Simulation summary

Compound  Symmetry  Theory  Remark  Formation energy [eV/atom]
F2LaTe2Y  P2/m, monoclinic  rev-vdW-DF2  doubtful: it includes the strain energy of another functional's geometry  -2.65